Calculated properties

compound & symmetry & method & result \\
\hline
FeUO$_{4}$ & Pca2$_{1}$, no. 29 & r2SCAN+U & mean phonon frequency (Fe) 198 cm-1; mean phonon frequency (U) 155 cm-1; mean phonon frequency (O) 371 cm-1 \\
anatase HfO$_{2}$ & I4$_{1}$/amd, no. 141 & r2SCAN & mean phonon frequency (Hf) 171 cm-1; mean phonon frequency (O) 449 cm-1 \\
orthorhombic LaGaO3 & Pnma & r2SCAN & mean phonon frequency (La) 132 cm-1; mean phonon frequency (Ga) 242 cm-1; mean phonon frequency (O) 399 cm-1 \\
Fe3TiSn2(PO4)6 & R3 & r2SCAN+U & mean phonon frequency (Fe) 250 cm-1; mean phonon frequency (Ti) 333 cm-1; mean phonon frequency (Sn) 97 cm-1; mean phonon frequency (P) 636 cm-1; mean phonon frequency (O) 492 cm-1 \\
K$_{2}$NaGaP$_{2}$ & Ibam, no. 72 & r2SCAN+rVV10 & mean phonon frequency (K) 110 cm-1; mean phonon frequency (Na) 186 cm-1; mean phonon frequency (Ga) 159 cm-1; mean phonon frequency (P) 224 cm-1 \\
Y$_{2}$NiRhO$_{6}$ & P2$_{1}$/c, no. 14 & r2SCAN+U & mean phonon frequency (Y) 172 cm-1; mean phonon frequency (Ni) 232 cm-1; mean phonon frequency (Rh) 257 cm-1; mean phonon frequency (O) 420 cm-1 \\
KAlF$_{4}$ & P2$_{1}$/m, no. 11 & r2SCAN & mean phonon frequency (K) 143 cm-1; mean phonon frequency (Al) 454 cm-1; mean phonon frequency (F) 323 cm-1 \\
Cs$_{3}$Rh$_{2}$F$_{9}$ & P6$_{3}$/mmc, no. 194 & r2SCAN & mean phonon frequency (Cs) 58 cm-1; mean phonon frequency (Rh) 244 cm-1; mean phonon frequency (F) 291 cm-1 \\